## Lu₂MgSiO₆ [R-3]
MACE-MPA-0 (machine-learned potential) results
mean atomic volume: 10.5 Å^3/atom

## ordered BeSe₀.₅Te₀.₅ [P-4m2]
PBEsol on HSE06 bands+SOC results
isotropically averaged electron mobility μ_e at 300 K: 545.5 cm2/V·s
μ_e,ab (300 K): 639.6 cm2/V·s
electron mobility parallel to c at 300 K: 357.3 cm2/V·s
300 K hole mobility μ_p, avg. over crystal directions: 473.4 cm2/V·s
hole mobility perpendicular to the c axis at 300 K: 516.5 cm2/V·s
hole mobility along the c axis at 300 K: 387.3 cm2/V·s

## luzonite-type In₀.₂₅Ga₀.₇₅N, uniaxial [110] strain of -1%
r²SCAN results
strain energy per atom: 1.029 meV atom⁻¹
σ (uniaxial, tension positive): -2.495 GPa

## ZnMgKBO₃Cl₂ [R3]
r²SCAN results
m_h* (harmonic average over directions): 2.751 m₀
highest Γ-point phonon frequency of the simulation cell: 1273 cm-1
KZn₂BO₃Cl₂–KMg₂BO₃Cl₂ mixing energy (R32 endmembers as reference): -1.357 meV atom⁻¹